compound & case & functional & ionization energy [eV] \\
\hline
HfZrS4 & sheet & HSE06 hybrid DFT & 6.98 \\